Simulation summary

Within r²SCAN, a ScNiSi₃(131) slab [Cmmm] (NiSi₃ termination above 2 Sc) is found to have a surface formation energy of 1.43 J/m².
Within r²SCAN+rVV10, HfSe₃ [P2₁/m] is found to have an E_exf per unit area of 20.6 meV/Å², an E_exfoliation of 52 meV atom⁻¹ and a monolayer E_vac − E_VBM of 5.60 eV.
F migration by the interstitial mechanism in TiO2 [P42/mnm] (rutile, charge +1) was studied in HSE06 (remark: At the highest saddle the closed shell isn't the lowest electronic state), where its ΔEm ([1 -1 0] direction) equals 2.92 eV.
Within r²SCAN+rVV10, a Pb₃SnTe₄(210) slab [Pm-3m] (Pb₂Te₂ termination above PbSnTe₂, from the bulk band edges) is found to have an ionization potential (IP) of 3.92 eV.